First-principles data

| Crystal | Symmetry | Method | Result |
|---|---|---|---|
| Ba4Ta2O9 | P-3c1 | r2SCAN meta-GGA | field gradient Vzz (Ta) 8.76 ×10²¹ V/m²; field gradient's asymmetry (Ta) 0.00; quadrupole coupling size (Ta) 671 MHz; highest NQR line (Ta) 144 MHz |
| Ag4CaY5 | P4/mmm | r2SCAN meta-GGA | resistivity times mean free path along worst axis 45.4 ×10⁻¹⁶ Ω m² |
| Ca2Ge2NNi2 | C2/m | r2SCAN meta-GGA | permittivity at 633 nm (ε1) 0.02; permittivity at 633 nm (ε2) 9.8 |
| Na2Ni2NpTe4 | C2/m | r²SCAN+rVV10 | volume 26 Å³ per atom |
| InRu2Ta | P4/mmm | r2SCAN meta-GGA | mean Bader charge (Ru) -0.96 e; mean Bader charge (Ta) 1.43 e; mean Bader charge (In) 0.48 e |
| AuCo3Sc4 | P4/mmm | r2SCAN meta-GGA | mean Bader charge (Sc) 1.47 e; mean Bader charge (Co) -1.47 e; mean Bader charge (Au) -1.47 e |
| Au11SnSr | C2/m | r2SCAN meta-GGA | interband ε2 (0.5 eV) 104; interband ε2 (0.75 eV) 74; interband ε2 (1 eV) 49; interband ε2 (1.25 eV) 33; interband ε2 (1.5 eV) 22; interband ε2 (2 eV) 13 |
| Cl2Cu3H6MgO6 | R-3m | r2SCAN meta-GGA | electron mass (in the ab plane) 35 m_e |
| In5NiSc3 | P-62m | r2SCAN meta-GGA | mean Bader charge (Sc) 1.47 e; mean Bader charge (Ni) -1.01 e; mean Bader charge (In) -0.68 e |
| SrCu2Sb2 | I4/mmm | r2SCAN meta-GGA | interband ε2 (0.5 eV) 12; interband ε2 (0.75 eV) 16; interband ε2 (1 eV) 19; interband ε2 (1.25 eV) 30; interband ε2 (1.5 eV) 19; interband ε2 (2 eV) 12 |
| Li2NiGe3O8 | P4332 | r²SCAN+U | mean spins with what they induce (Ni) 2 μB |
| SiTe5Y5 | C2/m | r²SCAN+rVV10 | elastic constant (C11) 106 GPa; elastic constant (C12) 16.8 GPa; elastic constant (C13) 31.7 GPa; elastic constant (C22) 148 GPa; elastic constant (C23) 16.6 GPa; elastic constant (C33) 108 GPa |
| ScY3 | Pmm2 | r2SCAN meta-GGA | field gradient Vzz (Sc) 0.08 ×10²¹ V/m²; field gradient's asymmetry (Sc) 0.15; quadrupole coupling size (Sc) 0.418 MHz; highest NQR line (Sc) 0.089 MHz |
| Sr5Te4S | I4/mmm | r²SCAN+rVV10 | calculated least direct gap 2.09 eV; calculated band gap with spin-orbit coupling 1.78 eV |
| GaMnTa6 | Pm-3 | r2SCAN meta-GGA | formation energy -0.1 eV per atom |
| La2LuS3 | P-3m1 | r2SCAN meta-GGA | width of hyperbolic range 0.00 eV; mean interband ε2 from 800 to 2500 nm 9.1 |
| Mg2Al2Te5 | P-3m1 | HSE06 hybrid DFT | calculated least direct gap 1.52 eV; calculated band gap with spin-orbit coupling 1.15 eV; calculated least direct gap with spin-orbit coupling 1.24 eV |
| lithium ammonium monofluorophosphate | P2_1/c | r²SCAN+rVV10 | elastic constant (C44) 26.2 GPa; elastic constant (C55) 19.4 GPa; elastic constant (C66) 17.9 GPa; elastic constant (C15) -1.9 GPa; elastic constant (C25) -5.8 GPa; elastic constant (C35) -1.5 GPa |
| Bi2O8PuY | C2/m | r2SCAN meta-GGA | net magnetic moment 0.0 μB per atom |
| MnMoNi2P4 | Pmm2 | r2SCAN meta-GGA | states at the Fermi level 0.28 per eV per atom |
| Ag2Br5Pd | Cmcm | HSE06 hybrid DFT | calculated band gap 0.0 eV |
| Ag2Cs2Te4U | C2/m | r²SCAN+rVV10 | volume 35 Å³ per atom |
| As2CrLa | R-3m | r2SCAN meta-GGA | formation energy -1.0 eV per atom |
| InSc3 | Pm-3m | r2SCAN meta-GGA | absorption of a small sphere in water (400 to 700 nm) 24 μm²/μm³; absorption of a small sphere in water (700 to 1350 nm) 5.5 μm²/μm³ |